Q: What does HSE06 give for tetragonal SrHfO3?
A: The ε_inf is 3.88, the refractive index (RI) is 1.97, the optical anisotropy Δn is 0.025, the sub-gap reflectivity R is 0.107 and the electronic part of the polarisability (αel) is 8.00 Å³ per formula unit.

Task: estimate the r2SCAN and r2SCAN+rVV10 result for α-PbSnF4 (P4/nmm) (remark: has imaginary modes).
Answer: ε_inf 3.69, refractive index (RI) 1.92, optical anisotropy Δn 0.087, sub-gap reflectivity R 0.099, electronic part of the polarisability (αel) 10.6 Å³ per formula unit and wavenumber of the highest-lying longitudinal polar phonon 446 cm^-1

Task: estimate the HSE06 result for Ag6BiF12 (P-1).
Answer: ε_inf 4.68, refractive index (RI) 2.16, optical anisotropy Δn 0.438, sub-gap reflectivity R 0.135 and electronic part of the polarisability (αel) 38.4 Å³ per formula unit

Q: What does HSE06 give for MgZn2Te3 (Cc)?
A: The ε_inf is 6.45, the refractive index (RI) is 2.54, the optical anisotropy Δn is 0.007, the sub-gap reflectivity R is 0.189 and the electronic part of the polarisability (αel) is 27.6 Å³ per formula unit.